DFT-r2SCAN predicts that Ti6In2N (space group I4/mmm) (remark: the magnetic order is undecided) has a net magnetization of 0.31 μ_B/atom. DFT-r2SCAN gives Nb3B2C2 (space group R-3m) (spin-orbit: if heavy) a r2SCAN logarithmically averaged phonon energy ħω_log, with the spin-orbit coupling correction if any of 29.1 meV, a London magnetic penetration depth of the defect-free crystal (r2SCAN plus any SOC correction) of 46 nm, a clean-limit coherence length (r2SCAN, with any SOC correction) of 126 nm, a r2SCAN Fermi-surface spread of the superconducting gap Δ_k, including any spin-orbit correction of 48 % and a product λ⟨ω²⟩ of EPC constant and mean square phonon frequency in r2SCAN, with any SOC correction of 997 meV². DFT-r2SCAN predicts that Li12MgZn12In4Ge16 (space group I-43m) has a density ρ of 4.91 g cm⁻³, a decomposition energy ΔE_d (compound minus competing phases) of 116 meV/atom, a cohesive energy of the solid of 2.57 eV atom⁻¹ and a Fermi-level density of states of 0.40 per eV per atom. r²SCAN+rVV10 predicts that AuGaSe2 (space group Ibam) (temperature: 300) has a lattice thermal conductivity along the most conductive direction at room temperature (BTE, r2SCAN) of 6.08 W/m·K, a r2SCAN-BTE orientationally averaged lattice thermal conductivity at room temperature in the isotopically pure limit of 4.14 W/m·K, a r2SCAN BTE 4ph share of heat-carrying phonon scattering at room temperature of 19.5 %, a mean free path above which phonons carry half of the heat at room temperature (Boltzmann transport, r²SCAN) of 29.0 nm, a κ_lat along the a axis at room temperature from the phonon Boltzmann equation in r2SCAN of 5.06 W/m·K and a lattice thermal cond. κ_latt ∥ b (T = 300 K, r2SCAN, Boltzmann eq.) of 1.06 W/m·K. DFT-r2SCAN gives the (013) facet of Fe3Pt (space group Immm) a vacuum work function of 4.17 eV. DFT-r2SCAN gives Li2CuVS4 (space group Pma2) a lattice thermal conductivity along the most conductive direction at room temperature (BTE, r2SCAN) of 2.75 W/m·K. r²SCAN+DMFT at 600 K with a fixed double counting, paramagnetic, with an assumed rate for phonons gives MgFe3Al2Si2N8 (space group P-4) (double counting: fixed, bands: r2scan, kelvin: 600) an electrical resistivity at 600 K from dynamical mean-field theory of 1200 μΩ·cm and a DMFT thermopower in the paramagnetic state at 600 K of 17 uV/K. DFT-r2SCAN predicts that BaAl12O19 (space group P63mc) has a density ρ of 4.24 g cm⁻³, a decomposition energy ΔE_d (compound minus competing phases) of 11 meV/atom and a cohesive energy of the solid of 6.41 eV atom⁻¹. In experiments on BaAl12O19 (P63/mmc), the density is 3.64 g/cm³ (293 K). DFT-r2SCAN predicts that Pt2Sn5 (space group R-3m) has a r.m.s. velocity on the Fermi surface of 7.94 10⁵ m/s, a ħω_p,a of 4.79 eV, a b-axis plasma frequency of 4.79 eV and a c-axis plasma energy ħω_p of 5.34 eV. anisotropic Eliashberg theory in r²SCAN gives Ti8N7 (space group P-3m1) an anisotropic Eliashberg T_c (r2SCAN) of 4.3 K. DFT-PBEsol gives Fe5Co5Al6Si4 (space group I-4) an atomic volume of 10.8 Å3/atom. DFT-r2SCAN gives the (01-12) facet of GdLu3O6 (space group R3) a surface energy of 1.27 J/m^2.